Computed values

When Cu2Sb2SeSTe2 [P2/m] is calculated with HSEsol (remark: doubtful: it includes the strain energy of another functional's geometry), the energy of mixing from CuSbSeTe and CuSbSTe in the R-3m structure is 0.393 meV/atom.